First-principles data

compound & case & functional & remark & E(TS) − E(adsorbed state) [eV] & transition-state energy relative to the separated reactants [eV] & reverse reaction barrier [eV] \\
\hline
amorphous SiO2 with a free OH coverage of 1.4 per nm² & ligand transfer O* + CH3COCl → O-CO(CH3)* + Cl*, which hands Cl to a top Si atom (originally bonded to 4 O), 1.45 nm² cell & HSE06-D3(BJ)//r2SCAN+rVV10 & not checked against measurements; a higher saddle may lie on the way; a lower path may exist; one patch of a glass that a learned potential made; the barrier may be largely the molecule's release from another site; the site is in a strained three-membered ring; the surface is metastable, as it has a lower form & 1.85 & 0.91 & 2.54 \\